First-principles data

As2Te3 in Pnn2 by r²SCAN+rVV10 => magnetic moment 0.00 μB/atom
Pd<sub>4</sub>LaBaGeSi<sub>3</sub> in P2<sub>1</sub>/m, monoclinic by DFT-PBEsol => magnetic moment 0.00 μB/atom
Ti2Co5Al in I41/amd by DFT-r2SCAN => magnetic moment 0.82 μB/atom
α-Pt<sub>2</sub>Si by r²SCAN+rVV10 => magnetic moment 0.00 μB/atom
Zr<sub>2</sub>InTl<sub>3</sub>O<sub>10</sub> in Pmn2<sub>1</sub>, orthorhombic by DFT-r2SCAN => magnetic moment 0.00 μB/atom
Cu3As in Pm-3m by DFT-r2SCAN => magnetic moment 0.00 μB/atom
HfTaC in Pnma by DFT-r2SCAN => magnetic moment 0.00 μB/atom
Ni<sub>9</sub>Sr<sub>2</sub>B in P6/mmm, hexagonal by DFT-r2SCAN (remark: the magnetic order is undecided) => magnetic moment 0.26 μB/atom
montroydite (HgO) in Pnma by r²SCAN+rVV10 => magnetic moment 0.00 μB/atom
Mg<sub>10</sub>Sb<sub>2</sub>Te<sub>7</sub> in I-4m2, tetragonal by r²SCAN+rVV10 => magnetic moment 0.00 μB/atom
Ga<sub>2</sub>Hg<sub>2</sub>S<sub>5</sub> in C2, monoclinic by DFT-r2SCAN => magnetic moment 0.00 μB/atom
HfScLaCaO<sub>6</sub> in P2<sub>1</sub>, monoclinic by DFT-r2SCAN => magnetic moment 0.00 μB/atom
GaFe<sub>2</sub> in Pnma, orthorhombic by DFT-r2SCAN => magnetic moment 1.70 μB/atom
W<sub>2</sub>TaGe in P4/nmm, tetragonal by DFT-r2SCAN => magnetic moment 0.00 μB/atom
Bi2CdS4 in C2/m by r²SCAN+rVV10 => magnetic moment 0.00 μB/atom
SnIr<sub>2</sub>Si<sub>2</sub> in I4/mmm, tetragonal by r²SCAN+rVV10 => magnetic moment 0.00 μB/atom
Re<sub>2</sub>Mo<sub>3</sub>W<sub>3</sub>Zr<sub>4</sub> in C2/m, monoclinic by DFT-r2SCAN => magnetic moment 0.00 μB/atom
Ru<sub>4</sub>TiSi<sub>5</sub> in P4/mmm, tetragonal by DFT-r2SCAN => magnetic moment 0.00 μB/atom
Sn<sub>2</sub>HfO<sub>6</sub> in Pmmm, orthorhombic by DFT-r2SCAN => magnetic moment 0.00 μB/atom
ZrSe2 in P-3c1 by optB86b-vdW => magnetic moment 0.00 μB/atom
Ca<sub>2</sub>SeS in P6<sub>3</sub>/mmc, hexagonal by DFT-r2SCAN => magnetic moment 0.00 μB/atom
KHf20HTe8 in Pm by DFT-r2SCAN => magnetic moment 0.00 μB/atom
ThAl<sub>2</sub>CaO<sub>6</sub> in Pmma, orthorhombic by DFT-r2SCAN => magnetic moment 0.00 μB/atom
Cr<sub>7</sub>C<sub>5</sub> in Pnma, orthorhombic by DFT-PBEsol => magnetic moment 0.00 μB/atom